{"compound": "In₆N₃PAs₂", "space_group": "P31m, #157", "method": "PET-MAD-S 1.6 (machine-learned potential)", "formation energy [eV per atom]": 0.0}
{"compound": "NaSbW₂O₈", "space_group": "I4̄, #82", "method": "MS-B86bl", "formation energy [eV per atom]": -1.8}
{"compound": "Hf₄ZnGeC₂", "space_group": "P6̄m2, #187", "method": "HSE06", "remark": "doubtful: it includes the strain energy of another functional's geometry", "formation energy [eV per atom]": -0.8}
{"compound": "NbW₂S₄", "space_group": "C2/m, #12", "method": "r2SCAN+D3(BJ)", "formation energy [eV per atom]": -0.8}
{"compound": "Ta₃VRh₄", "space_group": "I4/mmm, #139", "method": "MS1", "formation energy [eV per atom]": -0.5}
{"compound": "Ca₄Mg₄Sn₃Ge", "space_group": "I4mm, #107", "method": "SCAN+rVV10", "remark": "doubtful: it includes the strain energy of another functional's geometry", "formation energy [eV per atom]": -0.6}
{"compound": "Mg₆Ti₂NbPb₃", "space_group": "C2/m, #12", "method": "HSE06", "formation energy [eV per atom]": 0.0}
{"compound": "PbZn₄S₄Te", "space_group": "R3m, #160", "method": "r2SCAN+rVV10", "formation energy [eV per atom]": -0.7}
{"compound": "SrBaSeTe", "space_group": "R3m, #160", "method": "MS2", "remark": "doubtful: it includes the strain energy of another functional's geometry", "formation energy [eV per atom]": -2.0}
{"compound": "Sc₂PtPd", "space_group": "P4/mmm, #123", "method": "optB88-vdW", "formation energy [eV per atom]": -1.2}
{"compound": "CGe₃Si₆", "space_group": "Imm2, #44", "method": "PBEsol", "formation energy [eV per atom]": 0.2}
{"compound": "NaZnAs", "space_group": "P6̄m2, #187", "method": "mBEEF", "formation energy [eV per atom]": -0.4}
{"compound": "KHBr2", "space_group": "R-3m", "method": "vdW-DF-cx", "formation energy [eV per atom]": -1.3}
{"compound": "V2Al", "space_group": "Fmmm", "method": "RPA@r2SCAN", "formation energy [eV per atom]": -0.2}
{"compound": "Nb₂PtS₄Se₂", "space_group": "P3m1, #156", "method": "LDA", "formation energy [eV per atom]": -0.9}
{"compound": "LiNa₂BiCl₆", "space_group": "R3, #146", "method": "r²SCAN", "formation energy [eV per atom]": -1.7}
{"compound": "GeGa2O4", "space_group": "Ama2", "method": "WC", "remark": "doubtful: it includes the strain energy of another functional's geometry", "formation energy [eV per atom]": -1.5}
{"compound": "ScLaSi₂", "space_group": "Amm2, #38", "method": "TM", "formation energy [eV per atom]": -0.8}
{"compound": "Gd4O4SeS", "space_group": "C2/m", "method": "r²SCAN", "formation energy [eV per atom]": -3.4}
{"compound": "Al₂B₄AsP₅", "space_group": "Cm, #8", "method": "HSE06", "formation energy [eV per atom]": -0.3}
{"compound": "Bi₂O₃ (bismuth sesquioxide)", "space_group": "R3̄c, #167", "expt.": "Bi2O3 (monoclinic, P21/c): formation enthalpy -574 kJ/mol (298 K)", "method": "LAK", "remark": "doubtful: it includes the strain energy of another functional's geometry", "formation energy [eV per atom]": -1.3}
{"compound": "BiScSb₂S₆", "space_group": "R3m, #160", "method": "HSE06+D3(BJ)", "formation energy [eV per atom]": -0.8}
{"compound": "Ga2AlNAs2", "space_group": "P3m1", "method": "LDA", "formation energy [eV per atom]": -0.2}
{"compound": "BaAg₂S₂", "space_group": "I4₁/amd, #141", "method": "HSE06", "formation energy [eV per atom]": -1.0}